Simulation summary

Within r²SCAN, VMnGa (space group P63/mmc) is found to have a mean Bader basin volume V_Bader of V of 12.1 Å^3, a mean Bader basin volume V_Bader of Mn of 13.5 Å^3 and a mean Bader basin volume V_Bader of Ga of 17.1 Å^3.
Ba3In2PuO9 (space group P-3m1) was studied in r2SCAN+U, where its mean Bader basin volume V_Bader of Ba equals 23.2 Å^3, its mean Bader basin volume V_Bader of In equals 11.1 Å^3, its mean Bader basin volume V_Bader of Pu equals 13.3 Å^3 and its mean Bader basin volume V_Bader of O equals 13.9 Å^3.
Within r²SCAN, Y₂Ir₃Zn (space group R3̄m) is found to have a mean Bader basin volume V_Bader of Y of 14.3 Å^3, a mean Bader basin volume V_Bader of Ir of 21.8 Å^3 and a mean Bader basin volume V_Bader of Zn of 12.3 Å^3.
Within r²SCAN, YMg₄Ag₂ (space group P4₂/mnm) is found to have a mean Bader basin volume V_Bader of Y of 19.9 Å^3, a mean Bader basin volume V_Bader of Mg of 9.5 Å^3 and a mean Bader basin volume V_Bader of Ag of 47.7 Å^3.
TlSr₂Nb₃O₁₀ (space group P4/mmm) was studied in r²SCAN, where its mean Bader basin volume V_Bader of Tl equals 31.6 Å^3, its mean Bader basin volume V_Bader of Sr equals 15.8 Å^3, its mean Bader basin volume V_Bader of Nb equals 9.2 Å^3 and its mean Bader basin volume V_Bader of O equals 14.4 Å^3.
MoZn₅Al₈ (space group I4̄m2) was studied in r²SCAN, where its mean Bader basin volume V_Bader of Mo equals 30.0 Å^3, its mean Bader basin volume V_Bader of Zn equals 18.4 Å^3 and its mean Bader basin volume V_Bader of Al equals 13.1 Å^3.
Within r2SCAN+U, γ-sodium ferrite is found to have a mean Bader basin volume V_Bader of Na of 9.0 Å^3, a mean Bader basin volume V_Bader of Fe of 10.1 Å^3 and a mean Bader basin volume V_Bader of O of 18.3 Å^3.
Within r²SCAN, SrReO₂N (space group Pmma) is found to have a mean Bader basin volume V_Bader of Sr of 15.5 Å^3, a mean Bader basin volume V_Bader of Re of 10.5 Å^3, a mean Bader basin volume V_Bader of O of 11.7 Å^3 and a mean Bader basin volume V_Bader of N of 12.2 Å^3.